{"formula": "güggenite (Cu2MgO3)", "case": "F_O defect (4-fold site), 1 in 24", "xc": "HSE06 hybrid DFT", "remark": "doubtful: the cell isn't fully relaxed", "density of states within about 0.4 eV of the Fermi energy [states/eV per atom]": 0.239}
{"formula": "Ru7Ba2O18", "sg": "P-1", "case": "Sn_Ru defect (site 4 of 4), 1 in 7", "xc": "EV93", "remark": "doubtful", "density of states within about 0.4 eV of the Fermi energy [states/eV per atom]": 0.493, "spin polarization P close to the Fermi level [%]": -2.59, "total spin magnetic moment of the cell [μB]": 1.57, "largest on-site spin moment [μB]": 1.350}
{"formula": "Ni4CoSi10", "sg": "C2/m", "xc": "DFT-LDA", "density of states within about 0.4 eV of the Fermi energy [states/eV per atom]": 0.237}
{"formula": "SnCu2Te3", "sg": "Cm", "case": "I_Te defect (next to 3 Cu and 1 Sn), 1 in 15", "xc": "HSE06 hybrid DFT", "density of states within about 0.4 eV of the Fermi energy [states/eV per atom]": 0.108}
{"formula": "Sn2Si5C", "sg": "Pm", "case": "Al_C defect, 1 in 4", "xc": "DFT (PBEsol)", "density of states within about 0.4 eV of the Fermi energy [states/eV per atom]": 0.225}
{"formula": "Al8Ni3", "sg": "C2/m", "case": "neutral V_Al defect (site 4 of 4), 33-atom cell", "xc": "HSE06 hybrid DFT", "density of states within about 0.4 eV of the Fermi energy [states/eV per atom]": 0.371}
{"formula": "GaPd6Sr2", "sg": "C2/m", "xc": "BEEF-vdW", "density of states within about 0.4 eV of the Fermi energy [states/eV per atom]": 0.354}
{"formula": "Nb3Se4", "sg": "P6_3/m", "case": "P_Se defect (6-fold site), 1 in 24", "xc": "r2SCAN meta-GGA", "density of states within about 0.4 eV of the Fermi energy [states/eV per atom]": 0.424}